1. titanium niobium carbide TiNbC (P-3m1), P-3m1 order with 12% unlike pairs: r2SCAN mean density of states in a window of roughly ±0.4 eV centred on EF 0.676 states/eV per atom
2. AgHSe (Cc): PET-OMAD-S (machine-learned potential) (remark: doubtful: the cell is unstable against strain in DFT) compression modulus 27 GPa
3. Ti2NbN3 (Immm): PBEsol average volume per atom 10 Å^3/atom
4. tungsten chromium nitride W2Cr3N5 (P-6m2): r2SCAN average volume per atom 9 Å^3/atom
5. HfSnSe2Te2 (P3m1), at 1.5 GPa: HSE06+D3(BJ) calculated bandgap 0.0 eV
6. intermetallic Ti2W7 (P-3m1), +2.4% uniaxial strain along [1-100]: r2SCAN average volume per atom 16 Å^3/atom
7. intermetallic Ta2W2Cu (I4/mmm): LDA average volume per atom 15 Å^3/atom
8. Au2CuAlTe4 (Fmm2): PBEsol average volume per atom 28 Å^3/atom
9. rubidium lead antimonide Rb2PbSb2 (Ibam): PBEsol average volume per atom 44 Å^3/atom
10. Na3Sr3Sb2Bi (P-62m): PBEsol lattice parameter a 8.216 Å, c-axis lattice parameter 4.860 Å, crystal density 4.585 g/cm^3, average distance from each atom to its closest neighbor 3.256 Å
11. sodium gold carbide NaAuC2 (P4/mmm), +1% biaxial strain in the (001) plane: PBEsol average volume per atom 18 Å^3/atom
12. intermetallic Ag2AuIn (P4/mmm): PET-OMat-S (machine-learned potential) G_VRH 16.07 GPa, Young's modulus (Voigt–Reuss–Hill average) 45.34 GPa, C11 97.83 GPa, C12 89.76 GPa, C13 72.05 GPa, C33 101.1 GPa
13. iron cobalt nickel germanide Fe2CoNiGe8 (Immm), +0.8% biaxial strain in the (010) plane: AM05 magnetic moment per atom 0.1 Bohr magnetons per atom
14. VHf3S4Te4 (P3m1), +1.2% shear strain between [11-20] and [0001]: r2SCAN+rVV10 minimum distance from Hf to its nearest neighbors 2.521 Å, largest Hf–ligand distance in the first coordination shell 2.567 Å
15. intermetallic Co6Cu3AlIn2 (C2/m): HSE06 mean density of states in a window of roughly ±0.4 eV centred on EF 0.253 states/eV per atom, spin polarization around the Fermi energy 0.09 %, largest on-site spin moment 1.803 μ_B
16. iron boride Fe2B (I4/mcm), -2.4% biaxial strain in the (001) plane: TM magnetic moment per atom 1.2 Bohr magnetons per atom [experimental value: unstrained Fe2B (I4/mcm): saturation moment per atom = 1.27 μB (extrapolated to 0 K)]
17. MoTlOF2 (P4/mmm): SevenNet-l3i5 (machine-learned potential) C44 23.22 GPa, Poisson's ratio from the Hill-averaged bulk and shear moduli 0.367, longitudinal wave speed cL in a polycrystal 4.634 km/s, polycrystalline transverse sound velocity 2.124 km/s, Debye temperature from elastic constants 281.6 K
18. intermetallic CaPd6Bi (Cmmm), Cmmm order: PBEsol mean density of states in a window of roughly ±0.4 eV centred on EF 0.531 states/eV per atom, total-energy difference E − E(ordered P4/mmm) -8.058 meV per atom
19. CsK2Ag3C6 (C2/m): PBEsol calculated lowest direct band-gap energy E_dir 2.470 eV
20. CO2 (Pnma), at 1 GPa: r2SCAN+D3(BJ) wavenumber of the lowest-lying optical phonon at the Brillouin zone centre (negative if imaginary) 53.85 cm⁻¹
21. Mg2Co2Sn (P4/mbm): PBEsol wavenumber of the lowest-lying optical phonon at the Brillouin zone centre (negative if imaginary) 64.92 cm⁻¹
22. SrS (Pm-3m), at 1.5 GPa: HSE06 calculated lowest direct band-gap energy E_dir 2.847 eV, directional harmonic mean hole mass ⟨1/mh*⟩⁻¹ 0.418 m₀ [experimental value: SrS (NaCl type, Fm-3m) at ambient pressure: smallest direct gap = 4.83 eV (single crystal, 2 K, direct gap at X point)]
23. Hf3S5Te (P31m): r2SCAN+D3(BJ) average volume per atom 24 Å^3/atom
24. NiMnO2F2 (Cmmm): r2SCAN+rVV10 (remark: not the ground state) mean density of states in a window of roughly ±0.2 eV centred on EF 0.548 states/eV per atom, spin polarization around the Fermi energy 98.89 %, largest on-site spin moment 3.317 μ_B